First-principles data

- otherwise H-covered Si(001)-2×1, reaction AsH2* + H* → AsH* + H2(g) (elimination from an adsorbed fragment; the group's H leaves with the other site's H) at the two atoms of one dimer (Ge-AsH2 and Ge-H), 2.36 nm² cell: r2SCAN+rVV10 H-H distance at the transition state (a bond that the reaction forms) 0.78 Å, As-H distance at the transition state (a bond that the reaction breaks) 2.41 Å, Ge-H distance at the transition state (a bond that the reaction breaks) 2.42 Å, lower bound on the transition state's imaginary frequency 256 cm-1